rutile CrO2 (P42/mnm)
functional: r2SCAN+U
plasma frequency ω_p: 2.06 eV
v_F,rms: 3.33 ×10⁵ m/s
resistivity–mean free path product (ρλ): 39.4 ×10⁻¹⁶ Ω m²
minimum plasma frequency: 1.82 eV
maximum plasma frequency: 2.17 eV
product of resistivity and electron mean free path along the most favourable axis: 36.1 ×10⁻¹⁶ Ω m²
experiment: CrO2 (rutile, P42/mnm): plasma energy = 2 eV (film, approximate, decoupled (unscreened) plasma energy, optical reflectivity)

Ba2MgAg6Zn (C2/m)
functional: r2SCAN meta-GGA
plasma frequency ω_p: 3.41 eV
v_F,rms: 4.74 ×10⁵ m/s
resistivity–mean free path product (ρλ): 21.5 ×10⁻¹⁶ Ω m²
minimum plasma frequency: 3.10 eV
maximum plasma frequency: 3.62 eV
product of resistivity and electron mean free path along the most favourable axis: 19.3 ×10⁻¹⁶ Ω m²